{"compound": "Ta6Al7", "system": "(10-11) film, roughly 13 angstroms thick", "method": "DFT (PBEsol)", "work function [eV]": 4.05}
{"compound": "monoclinic HfTiSSe2Te", "space_group": "No. 6", "method": "rev-vdW-DF2", "volume [Å³/atom]": 24.2}
{"compound": "(100)-oriented orthorhombic AgNi2GaF8 surface", "space_group": "No. 65", "system": "film thickness 10.0 Å", "method": "HSE06 hybrid DFT", "mean distance to the nearest neighbour [Å]": 1.955, "distance between the film's outermost nuclei [Å]": 9.382, "shortest distance between two atoms [Å]": 1.804}
{"compound": "monoclinic Mg2Cd2Zn4Te5Se3", "space_group": "No. 6", "method": "HSE06 hybrid DFT", "density [g/cm³]": 5.007, "mean distance to the nearest neighbour [Å]": 2.594, "lattice constant a [Å]": 7.530, "lattice constant b [Å]": 4.355, "lattice constant c [Å]": 14.48, "β of the conventional cell [°]": 100.1}
{"compound": "La3Y2Au3", "space_group": "Immm", "method": "HSE06 hybrid DFT", "density of states within about 0.2 eV of the Fermi level [states/eV per atom]": 0.728}
{"compound": "tetragonal Ca3Cu2", "space_group": "No. 127", "system": "Cu-site Pt (PtCu), 1 in every 12 substituted", "method": "r2SCAN-L", "density of states within about 0.4 eV of the Fermi level [states/eV per atom]": 0.661}
{"compound": "YPt4Ge", "system": "(001) film, thickness ≈ 14 Å, indices referred to the ordered cell, La substituted for the outermost Y", "method": "WC", "density of states within about 0.2 eV of the Fermi level [states/eV per atom]": 0.400}
{"compound": "tetragonal Co4Cu", "space_group": "No. 139", "system": "neutral vacant Cu site (VCu), cell size N_atoms = 25", "method": "PBEsol+DMFT", "largest lasting moment of a d shell in the paramagnet [μB]": 1.092, "largest instantaneous moment of a d shell [μB]": 1.702}